DFT results

When a Ga atom (bonded to 4 O at 1.84 to 1.92 Å) in amorphous InGaZnO4 generated with a cooling rate of 270 K/ps (defect-free, quenched sample 8) is calculated with r2SCAN with semicore states (remark: such values missed their lab check; a learned potential made the glass; the sign means little, as η is near 1), the quadrupole coupling C_Q of ⁷¹Ga is 11.6 MHz.